[harmonic transition-state theory on RPBE//rev-vdW-DF2] RhCl₃* + Si* -> RhCl₂* + SiCl* on Rh (111) (remark: the barrier may be too low, as DFT didn't follow the whole path): log10(k_f/s⁻¹) at 200 °C, per site at unit coverages = 13.0, log10(k_f/s⁻¹) at 300 °C, per site at unit coverages = 12.8, log10(k_f/s⁻¹) at 400 °C, per site at unit coverages = 12.6, log10 of the backward rate constant in site⁻¹ s⁻¹ at 300 °C and unit coverages = 6.4
[r²SCAN] Σ3 (112)[1-10] symmetric tilt grain boundary in CsCl-type IrAl (remark: not checked against measurements): separation energy = 4.16 J m⁻²
[PBEsol + non-self-consistent spin-orbit coupling on rescaled r2SCAN geometries] PtAl (P213), free-standing 1.69 nm thick (111) film, 24 atomic layers, unlike faces with the top one Pt-terminated and cut 0.87 Å above the next Al layer, 300 K, current along [1-21] (remark: not checked against measurements): G_ball/W = 3.92 G₀/nm, ballistic conductance per unit cross-sectional area = 0.180 ×10¹⁵ S/m², ballistic conductance per area normalized to the bulk value = 0.895, (σ/τ)/(σ/τ)_bulk at equal constant τ = 0.493
[CCSD(T)//ωB97X-D3(BJ)] dissociative electron attachment to gas-phase GaCl(PH₃) yielding Ga(PH₃)⁻ + Cl (remark: not checked against measurements): 0 K thermochemical threshold energy = 4.34 eV
[LAK on r2SCAN geometries] amorphous InGaZnO₄ cooled from the melt at 270 K/ps, hydroxyl's H at interstitial H (charge +1) (remark: such values missed their lab check, which had only other elements; a learned potential made the glass; some sites include a lasting rearrangement of the glass): ²H C_Q magnitude (mean of 32 sites) = 0.245 MHz, minimum magnitude of the ²H quadrupolar coupling constant C_Q over 32 sites = 0.124 MHz, largest absolute ²H quadrupole coupling constant C_Q among 32 sites = 0.307 MHz, SD (1σ) of abs(C_Q) for ²H over 32 sites = 0.051 MHz, magnitude of the ²H NQCC C_Q, 6-site average for O–H groups bound through O to 2 In and 1 Zn = 0.252 MHz, magnitude of the ²H NQCC C_Q, 4-site average for O–H groups bound through O to 1 In and 1 Ga = 0.237 MHz
[r2SCAN+rVV10 on r2SCAN geometries] an extra Ru atom in fluorosilicate glass (SiOF) with 7% F, charge -1, Fermi level at mid-gap, mean over cells' lowest sites (remark: not checked against measurements; the glass is a bond-switching model): E_sol (ref. bulk Ru) = 6.63 eV, solution energy relative to a free Ru atom = -0.04 eV
[r2SCAN+rVV10] rock-salt MgO with 6 Be for Mg in 16 formula units, one quasi-random cell, stress-free, space group P1 (remark: not checked against measurements; the rock-salt cell is probably only metastable; the rock-salt cell is far from its ideal form): ECN of Be = 3.3, largest Be displacement magnitude u_max from ideal positions = 1.16 Å, largest O displacement magnitude u_max from ideal positions = 0.59 Å
[ωB97M-V//ωB97X-D3(BJ)] gas-phase dissociative ionization e⁻ + Zn(acac) → Zn + acac⁺ (rearranged) + 2 e⁻, acac: acetylacetonato (remark: not checked against measurements): 0 K thermochemical threshold energy = 9.91 eV
[RPA@PBEsol//r2SCAN+rVV10] aniline adsorbed on TiN(111), with a full layer of O in the places of the next N, and H on one O in three, 1.08 intact molecules per nm² (remark: not checked against measurements; an idealized termination): E_slab+ads − E_slab − E_ads,free = -0.79 eV
[PBEsol ΔSCF on r2SCAN+rVV10 geometries] bare Si(100), with buckled dimers (p(2×2)), surface Si atom (bonded to 3 Si, and to N of the adsorbate; 0.3 Å below the adsorbate-free surface's top heavy atom) beside intact adsorbed NMe3, coverage 0.85 per nm²: Si 2p3/2 core-level binding energy (CLBE, from the surface's pre-adsorption vacuum level, aligned to one measured peak) = 105.08 eV, ΔE_B(Si 2p3/2) relative to the substrate line = 0.74 eV
[harmonic transition-state theory on r2SCAN+rVV10//rev-vdW-DF2] reaction Si₂H₆* + I* → SiH₃SiH₂* + HI* on Si-terminated Mo₃Si(110) (remark: the same calculation in rev-vdW-DF2 missed its lab check on barriers; an adsorbate has partly split): log10(k_f/s⁻¹) at 200 °C, per site at unit coverages = -2.4, log10(k_f/s⁻¹) at 300 °C, per site at unit coverages = 0.5, log10(k_f/s⁻¹) at 400 °C, per site at unit coverages = 2.6, log10 of the backward rate constant in site⁻¹ s⁻¹ at 300 °C and unit coverages = 5.0
[RPA@PBEsol//r2SCAN+rVV10] TiCl4 adsorbed on Ru(0001), with a full layer of H in fcc hollows, coverage 0.99 per nm², intact (remark: not checked against measurements): E_slab+ads − E_slab − E_ads,free = -0.40 eV
[binary-encounter-Bethe (BEB) theory on Hartree-Fock orbitals with an ωB97M-V threshold] gaseous Hf(OMe)2, name: dimethoxohafnium (remark: not checked against measurements; Hartree-Fock's electronic state may differ from DFT's): peak total electron-impact ionisation cross-section = 13.6 Å², electron ionization (EI) cross-section peak energy = 73 eV
[r2SCAN+rVV10] α-cristobalite SiO2(101) with 2.4 OSiMe3 and 2.4 OH per nm², reaction O-H* + SiMe3(NMe2) → O-SiMe3* + HNMe2 (first ligand exchange), 1.63 nm² cell: Si-O internuclear distance across the new bond in the optimized product structure = 1.66 Å
[a collision-limit estimate on ωB97M(2)//PBE0-D3(BJ)] the gas-phase reaction InCp → In + Cp (remark: not checked against measurements; spin-orbit coupling is treated only roughly): maximum possible log10 k∞ at 200 °C, k∞ in s⁻¹ = -18.2, maximum possible log10 k∞ at 300 °C, k∞ in s⁻¹ = -12.0, maximum possible log10 k∞ at 400 °C, k∞ in s⁻¹ = -7.7
[HSE] wz-Al₀.₆₇Sc₀.₃₃N with a cation-site Ga concentration of 8.33%, σ = 0, single SQS configuration, Al₂₈Sc₁₆Ga₄N₄₈ (remark: this method missed its lab check): calculated energy gap (counting any defect levels) = 4.61 eV